Calculated properties

formula & symmetry & case & theory & remark & result \\
\hline
Cd3Se2Te & P21 & P substituting for Se (site 1 of 2), 1 in 8 & DFT (LDA) & - & calculated largest E$_g$ near the Fermi energy 0.359 eV; calculated E$_{gap}$ (HOMO-LUMO) 0.000 eV \\
GeSi$_7$ & No. 8 & Ge$_\text{Si}$[0] (site 7 of 7), 32-atom cell & PBE0@PBE & - & calculated largest E$_g$ near the Fermi energy 1.539 eV; calculated E$_{gap}$ (HOMO-LUMO) 1.539 eV \\
InN$_7$Sc$_6$ & No. 12 & V$_\text{Sc}$[0] (site 1 of 3), 28-atom cell & hybrid DFT (HSE06) & doubtful: the moment doesn't fit the electron count, so bands are partly filled on this k-mesh & calculated largest E$_g$ near the Fermi energy 1.440 eV; calculated E$_{gap}$ (HOMO-LUMO) 0.000 eV; total spin magnetic moment of the cell 2.253 μB; largest atomic spin magnetic moment 0.475 μB \\
Bi$_2$GeTe$_4$ & - & Te$_\text{Bi}$[0] in a sheet, under +1% of biaxial strain in its plane, 28-atom cell & PW91 & doubtful: the moment doesn't fit the electron count, so bands are partly filled on this k-mesh & calculated largest E$_g$ near the Fermi energy 0.540 eV; calculated E$_{gap}$ (HOMO-LUMO) 0.000 eV \\